{"compound": "clean TiN(100) surface", "system": "surface Ti atom (bonded to 5 N, and to C of the adsorbate; 0.1 Å below the adsorbate-free surface's top heavy atom) beside intact adsorbed AlEt3, adsorbed at a surface density of 0.86 × 10¹⁴ per cm²", "method": "PBEsol ΔSCF on r2SCAN+rVV10 geometries", "remark": "its lab check passed, but had no case like this; its calibration, in a metal, may not carry over", "titanium 2p3/2 electron binding energy below the Fermi level after calibration against a single experimental peak [eV]": 454.78}
{"compound": "aqueous-phase transformation of octahedral [SnCl3(OH)(H2O)2] into trigonal bipyramidal [SnCl3(OH)(H2O)] (both singlets)", "system": "liquid water as the balancing species", "method": "LC-ωPBE-D3(BJ)/SMD//B3LYP-D4 with no outer waters", "remark": "not checked against measurements", "standard Gibbs free energy change at 25 °C [kJ/mol]": 16.4}
{"compound": "gas-phase reaction BiEtCl2 → BiCl2 + Et", "method": "PBE0-D3(BJ)", "remark": "not checked against measurements", "bond dissociation enthalpy, ΔH_298 [kJ/mol]": 195.1, "reaction entropy at a temperature of 298 K and a pressure of 1 bar [J/(mol K)]": 186}
{"compound": "gas-phase electron-impact dissociative ionization e + XeF4 → XeF3⁺ + F + 2e", "method": "ωB97M-V//ωB97X-D3(BJ)", "remark": "not checked against measurements", "thermochemical threshold at 0 K [eV]": 12.95}
{"compound": "reaction ring-C6* → chain-C6* on Si-terminated MnP-type RhSi(011) (axes b < a < c)", "system": "chain-C6: a chain of bare carbon atoms, ring-C6: a ring of bare carbon atoms", "method": "harmonic transition-state theory on r2SCAN+rVV10//rev-vdW-DF2", "remark": "the same calculation in rev-vdW-DF2 missed its lab check on barriers", "log10 of the forward rate constant in s⁻¹ at 200 °C": 7.2, "log10 of the forward rate constant in s⁻¹ at 300 °C": 8.3, "log10 of the forward rate constant in s⁻¹ at 400 °C": 9.1, "common logarithm of the rate constant of the back reaction in s⁻¹ at 300 °C": -1.2}
{"compound": "GaN(0001) with 75% of the surface Ga atoms terminated by OH and 25% by H2O", "system": "etch step *Ga + *OH + HF(g) + H2O(g) → *Ga-F + H2O(g) + H2O(g) (HF turning OH into H2O, with H2O as the proton's relay), 1.05 nm² surface cell", "method": "r2SCAN+rVV10", "remark": "other bonds change too; the polar slab has an unscreened field; the surface is metastable, as it has a lower form", "zero-point correction to the activation barrier from the adsorbed state [eV]": -0.05, "ZPE correction to the coadsorption energy of the two reactant molecules before reaction [eV]": 0.25}
{"compound": "a-SiN:H with 20 at.% H (Si44N62H26 model)", "system": "reaction Si-H + H2S → Si-SH + H2 of one molecule with one Si-H bond, at one 1.48 Å bond picked for a low product, with the attacked Si bonded to 1 H and 3 N, and the leaving H to 1 Si, at the transition state", "method": "r2SCAN+rVV10", "remark": "the glass is a bond-switching model", "Bader charge on Si at the site of attack [e]": 2.91, "Bader effective charge of the departing H atom [e]": -0.58, "net Bader charge on the reacting molecule's S [e]": -0.33, "net atomic charge of the transferred H from Bader analysis [e]": 0.22}
{"compound": "thermal Ru ALD recipe on Ru(0001) with Ru(CH2CHCH2)2(cycloocta-1,5-diene) dosed first and O2 second", "system": "doses: 10 Pa for 2 s then 100 Pa for 10 s, with 5 s purges, cod: 1,5-cyclooctadiene", "method": "a mean-field microkinetic model on optB88-vdW//rev-vdW-DF2 (worse than guessing on published processes)", "remark": "this model missed its lab check; the model has no sink for the precursor's carbon, so any that stays limits growth; no sign that the precursor is stable; near this end, the cycles swing, perhaps falsely, and their mean is taken", "ALD window upper limit (scan range 50–400 °C) [°C]": 400}
{"compound": "an extra Rh atom in amorphous MoN", "system": "relaxed from the largest voids, mean over sites", "method": "RPBE on r2SCAN geometries", "remark": "the same calculation in r2SCAN missed its lab check; a learned potential made the glass; the glass settled further at some sites; some hops end in hardly any well; single hops understate the barrier to diffusion", "single-hop diffusion barrier, easiest hop [eV]": 1.03, "insertion energy at the transition state of the easiest hop, with respect to bulk Rh [eV]": 1.96}
{"compound": "wurtzite GaN co-doped with Sr (8.33% of cation sites) and Ti (8.33% of cation sites)", "system": "zero stress, one Ga40Sr4Ti4N48 special quasirandom structure (SQS), single-domain", "method": "r²SCAN", "remark": "not checked against measurements", "piezoelectric coefficient e33 [C/m2]": 0.78, "piezoelectric coefficient e31 [C/m2]": -0.30, "piezoelectric coefficient e15 [C/m2]": -0.29, "piezoelectric stress constant e31,f of a clamped thin film [C/m2]": -0.56}
{"compound": "baddeleyite (ZrO2)", "system": "V_O defect, charge -1, spin 1/2, on the O site with 4 Zr at a mean 2.21 Å, about C1 symmetry, nucleus: Zr with 6 O at 2.11 to 2.22 Å, 3.31 Å from the atom with the most spin", "method": "DD-PBE0 on HSE06 geometries", "remark": "hardly checked against measurements for such a metal; the orbital term is left out, and may be large; the isotropic part lacks core polarization", "anisotropic component (A∥ − A_iso)/2 of the ⁹¹Zr hyperfine tensor [MHz]": -8.05}
{"compound": "single As-for-Sc substitution 2.6 Å under the mixed Al–Sc termination of Al3Sc(111)", "system": "relaxed As position: off-site", "method": "BEEF-vdW on rescaled rev-vdW-DF2 geometries", "remark": "the same calculation in rev-vdW-DF2 missed its lab check on pure metals", "energy change on replacing one scandium atom with arsenic drawn from gaseous AsH3 less 3/2 H2, the removed atom going to solid scandium [eV]": 1.63, "ΔE_seg (this site minus the equivalent site at 4.9 Å depth) [eV]": -0.72}
{"compound": "gas-phase reaction AuMe(SMe2) → AuMe + Me2S", "method": "ωB97M(2)//PBE0-D3(BJ)", "remark": "this method missed its lab check", "bond dissociation enthalpy, ΔH_298 [kJ/mol]": 139.5}
{"compound": "SnAl5Ba5", "space_group": "P-6m2", "system": "r2SCAN-relaxed structure", "method": "LAK + Boltzmann transport with a constant mean free path", "remark": "the same calculation in r2SCAN missed its lab check", "apparent carrier concentration from the magnitude of the mean Hall coefficient at 295 K [×10²² cm⁻³]": 0.839, "μ_Hall/ℓ (T = 295 K, MFP ℓ in nm) [cm2/V·s]": 1.50}
{"compound": "gas-phase reaction Hf(nBu)Cl3 → HfCl3 + nBu", "method": "a collision-limit estimate on CCSD(T)//PBE0-D3(BJ)", "remark": "not checked against measurements", "upper bound on log10(k∞/s⁻¹) at 200 °C": -14.4, "upper bound on log10(k∞/s⁻¹) at 300 °C": -8.5, "upper bound on log10(k∞/s⁻¹) at 400 °C": -4.3}
{"compound": "otherwise H-covered Si(110)", "system": "band of the Si-H stretch of SiH2 bonded to Ge and Si (2 modes per cell) at the reacting site after the step Si2H6(g) → Si2H5* + H* (at two bonded surface atoms (bare Ge and bare Ge)), 1.3 nm² cell", "method": "rev-vdW-DF2", "remark": "the product may have lower forms", "average length of the stretching bonds [Å]": 1.504}
{"compound": "sapphire (Al2O3)", "system": "C_O–Hf_Al center, charge +1, C1 symmetry, local vibrational mode: the only one", "method": "r²SCAN", "remark": "may lie within the host's longitudinal optical band", "fractional contribution of the defect's carbon atom to the kinetic energy of the mode": 0.65, "normalized kinetic energy distribution (KED) weight in the mode for a neighboring Al atom 1.97 Å away from the defect's C": 0.07, "normalized kinetic energy distribution (KED) weight in the mode for a neighboring Al atom 1.95 Å away from the defect's C": 0.07, "squared amplitude of the normalized mass-weighted eigenvector on an O atom close to the defect": 0.06, "angle of the mode eigenvector to the crystallographic c axis at the defect's carbon atom [deg]": 50}
{"compound": "Si substituting for Co at the coincidence interface of B20 CoSi(001) with TiN(001)", "system": "energetically preferred site, antisite coverage of one per 0.77 nm², surface unit cells matched 4:9, relative rotation 0°, -2.4% and -2.4% strain on TiN", "method": "r²SCAN", "remark": "an idealized interface, with no sites tried inside the TiN; the host has moments that may be an artifact; the interface was relaxed in a higher electronic state", "nearest-neighbour Si-Si distance of the antisite atom [Å]": 2.36, "minimum Si-Co distance from the antisite atom [Å]": 2.41, "minimum Si-Ti distance from the antisite atom [Å]": 2.69, "minimum Si-N distance from the antisite atom [Å]": 2.91, "Bader charge of the Si antisite [e]": -0.18, "Voronoi volume of the Si antisite [Å³]": 12.9}
{"compound": "gas-phase dissociative ionization e⁻ + SiMe2(NH2) → SiMe(NH2)⁺ + CH3 + 2 e⁻", "method": "ωB97M-V//ωB97X-D3(BJ)", "remark": "not checked against measurements", "thermochemical threshold at 0 K [eV]": 9.90}
{"compound": "anatase TiO2 with 1 Ca for Ti and 2 Ta for Ti in 16 formula units", "system": "lowest arrangement found, stress-free, space group P1, the ideal anatase cell's axes a ≤ b, single domain at 0 K and fixed strain", "method": "r2SCAN+rVV10 with PBEsol's Born charges and ε∞", "remark": "this method missed its lab check; the cell is polar, so this may be a frozen ferroelectric's response", "lowest principal static k-value": 27.5, "middle eigenvalue of the static dielectric tensor": 57.7, "largest eigenvalue of the static dielectric tensor": 62.6}
{"compound": "amorphous ternary oxide containing indium and zinc in a mole ratio of 1 to 2", "system": "O atom (bonded to 2 In and 2 Zn; to 2 In and 1 Zn without the defect; 3.24 Å from the defect) at interstitial H (charge -1; as a hydroxyl; nearest metals In at 2.6 Å, Zn at 2.7 Å, In at 2.8 Å, Zn at 2.8 Å and Zn at 2.9 Å)", "method": "r²SCAN", "remark": "not checked against measurements; a learned potential made the glass; metals trap two of the electrons, and in HSE06 such forms are almost never as stable as charge +1; includes a lasting rearrangement of the glass; without the cell's charged background, about 0.2 eV higher per unit of positive charge; with the core hole its sign may differ", "initial-state O 1s core-level binding energy shift relative to the O average in the defect-free film [eV]": -0.28, "change in the atom's initial-state O 1s binding energy on introducing the defect [eV]": 0.34}
{"compound": "the gas-phase ligand exchange PtCl2(CO)2 + SiH3N(CH3)2 → Pt(N(CH3)2)Cl(CO)2 + SiH3Cl", "method": "r2SCAN-D4//ωB97X-D3(BJ)", "remark": "not checked against measurements", "enthalpy of activation at 298 K (singlet pathway, from separated reactants) [kJ/mol]": 44.0}
{"compound": "Mo", "space_group": "Im-3m", "system": "Re_Mo at the unstable stacking fault along the 1/2[1-11] slip path on (110)", "method": "r²SCAN", "remark": "not checked against measurements", "ΔE_seg (site adjacent to the fault plane, nearest position, negative = segregation favored) [eV]": -0.105, "Δγ per 1% of sites (dilute random solution estimate) [mJ/m²]": -8.2}
{"compound": "dissociative electron attachment to gas-phase RuF2(NH2) yielding RuF(NH2)⁻ + F", "method": "PBE0-D3(BJ)//ωB97X-D3(BJ)", "remark": "not checked against measurements; a ground state's spin is unsure", "thermochemical threshold at 0 K [eV]": 2.44}
{"compound": "the reaction CH3N(CH3)CHCH2* → CH3N(CH3)CCH2* + H* on Al/Ni-terminated NiAl(110)", "method": "harmonic transition-state theory on RPBE//rev-vdW-DF2", "remark": "the reactant is unbound in this method, so this means little", "log10 of the forward rate constant in s⁻¹ at 200 °C": 3.2, "log10 of the forward rate constant in s⁻¹ at 300 °C": 5.0, "log10 of the forward rate constant in s⁻¹ at 400 °C": 6.3}
{"compound": "CH2CH* dissociation into CH2* and CH* on Co(0001)", "method": "optB88-vdW//rev-vdW-DF2", "remark": "not checked against measurements", "ΔE_rxn (species adsorbed separately) [eV]": 0.11}
{"compound": "one Co adatom on free-standing monolayer h-BN with a four-atom hole (one N and its three neighbours) whose 6 rim atoms each carry one H", "method": "HSE06+rVV10 on r2SCAN+rVV10 geometries", "remark": "the same calculation in r2SCAN+rVV10 missed its lab check", "binding energy at the most stable site, relative to the free atom (positive = bound) [eV]": 0.32, "energy at the penetration transition state, referenced to the free atom [eV]": 0.42, "ΔE_min (ref. adatom on pristine sheet) [eV]": -0.05, "energy of the penetration transition state referenced to the adatom on the pristine sheet [eV]": 0.68}
{"compound": "Mo(OH)Cl4* on Si-terminated Mo5Si3(110)", "method": "rev-vdW-DF2", "Mo-O bond length of the adsorbed species [Å]": 2.24, "O-H bond length of the adsorbed species [Å]": 0.98}
{"compound": "antipolar Pbca phase of ZrO2 with Er substituted on 18.8% of the cation sites and 4.69% of the O sites vacant for charge compensation", "system": "fully relaxed Zr26Er6O61 supercell, one special quasi-random structure", "method": "r²SCAN", "remark": "not checked against measurements; the antipolar phase is strongly distorted; a more distorted form of the stress-free antipolar phase is lower", "smallest pseudocubic lattice constant [Å]": 5.109, "intermediate-length cell edge in the pseudocubic setting [Å]": 5.169, "max(apc, bpc, cpc) [Å]": 5.263}
{"compound": "the gas-phase reaction SiMe(OMe)3 → Si(OMe)3 + Me", "method": "ωB97M(2)//PBE0-D3(BJ)", "bond dissociation enthalpy, ΔH_298 [kJ/mol]": 412.1}
{"compound": "amorphous InGaZnO_x (In/Ga/Zn molar ratio 1/1/2)", "system": "O atom (bonded to 2 In and 2 Zn; 3.93 Å from the defect) at interstitial H (charge +1; as a hydroxyl; nearest metals Ga at 2.4 Å, Zn at 2.5 Å, Ga at 3.2 Å, In at 3.3 Å and In at 3.6 Å)", "method": "r²SCAN", "remark": "not checked against measurements; a learned potential made the glass; without the cell's charged background, about 0.2 eV higher per unit of positive charge; with the core hole its sign may differ", "initial-state O 1s core-level binding energy shift relative to the O average in the defect-free film [eV]": 0.05, "change in the atom's initial-state O 1s binding energy on introducing the defect [eV]": 0.02}
{"compound": "Cr substituting for Mo in free-standing monolayer 2H-MoSe2", "method": "dielectric-dependent range-separated hybrid r2SCAN", "remark": "the defect holds the carrier little better than the perfect sheet does; such values missed their lab check", "(−2/−1) thermodynamic transition level above the valence band edge [eV]": 2.67, "(−2/−1) thermodynamic transition level below the conduction band edge [eV]": -0.23, "charge-state transition energy E(-1/-2) on the absolute vacuum scale [eV]": -3.32}